Simulation summary

formula & case & theory & remark & result \\
\hline
OH-covered m-HfO$_2$(-111) (terminal hydroxyls: 2.3 nm⁻², bridging hydroxyls: 2.3 nm⁻²) & reaction Mo(CO)6 → MoC6O6* (in which the surface's O-H bond parts), 1.31 nm² cell, gas at 10 Pa & transition-state theory on optB88-vdW//r²SCAN+rVV10 & r2SCAN+rVV10 missed its lab check on sticking probabilities; the product can fall back, so it assumes a further step that takes 1 s & log10 of the net rate per site in s⁻¹ at 150 °C, for this reaction in the absence of competing ones -5.2; log10 of the net rate per site in s⁻¹ at 250 °C, for this reaction in the absence of competing ones -7.1; log10 of the net rate per site in s⁻¹ at 350 °C, for this reaction in the absence of competing ones -8.4; log10 of the net rate per site in s⁻¹ at 450 °C, for this reaction in the absence of competing ones -9.3 \\
methylated amorphous SiO$_2$ as a model for SiOCH, with 2.8 Si–CH$_3$ nm⁻² and 1.4 OH nm⁻² & reaction C2H3O2* + HCl → AcOH + Cl* at a full inhibitor layer of acetic acid (bound by AcOH + OH* → C2H3O2* + H2O; 0.7 per nm²), 1.45 nm² cell, gas at 10 Pa & transition-state theory on rev-vdW-DF2//r²SCAN+rVV10 & r2SCAN+rVV10 missed its lab check on layers' densities and losses; a higher saddle may lie on the way; one patch of a glass that a learned potential made; the saddle covers only part of the step; the slab may have a lower form & log10 of the net rate per site in s⁻¹ at 150 °C, for this reaction in the absence of competing ones -4.7; log10 of the net rate per site in s⁻¹ at 250 °C, for this reaction in the absence of competing ones -3.8; log10 of the net rate per site in s⁻¹ at 350 °C, for this reaction in the absence of competing ones -3.1; log10 of the net rate per site in s⁻¹ at 450 °C, for this reaction in the absence of competing ones -2.6 \\
clean TiN(100) surface & reaction Ru(EtCp)(NC4H4) → C11H12NRu* + H* (by C-H scission, on the surface's metal atoms; Ru(EtCp)(NC4H4) = (ethylcyclopentadienyl)(pyrrolyl)ruthenium) at a full inhibitor layer of bis(dimethylamino)dimethylsilane (bound by SiMe2(NMe2)2 → SiC4H12N* + C2H6N*; 1.1 per nm²), 1.78 nm² cell, gas at 10 Pa & transition-state theory on rev-vdW-DF2//r²SCAN+rVV10 & not checked against measurements; an unconfirmed saddle; assumes that the H is carried off; its electronic state is in doubt; with estimated vibrations & log10 of the net rate per site in s⁻¹ at 150 °C, for this reaction in the absence of competing ones -15.6; log10 of the net rate per site in s⁻¹ at 250 °C, for this reaction in the absence of competing ones -12.8; log10 of the net rate per site in s⁻¹ at 350 °C, for this reaction in the absence of competing ones -10.8 \\
bare Cu(100) & reaction Ru(tmm)(CO)3 → Ru(tmm)(CO)2* + CO* (Ru(tmm)(CO)3 = tricarbonyl(trimethylenemethane)ruthenium) at a full inhibitor layer of aniline (bound by aniline → C6H6N* + ½ H2; 3.9 per nm²), less one molecule per cell,, 1.01 nm² cell, gas at 10 Pa & transition-state theory on r²SCAN+rVV10 & not checked against measurements; from a constrained structure, not a true saddle; the inhibitors move aside, over an unknown barrier; the product can fall back, so it assumes a further step that takes 1 s; the top may be a constrained point on the way into the layer; with estimated vibrations & log10 of the net rate per site in s⁻¹ at 150 °C, for this reaction in the absence of competing ones -11.0; log10 of the net rate per site in s⁻¹ at 250 °C, for this reaction in the absence of competing ones -11.4; log10 of the net rate per site in s⁻¹ at 350 °C, for this reaction in the absence of competing ones -11.6 \\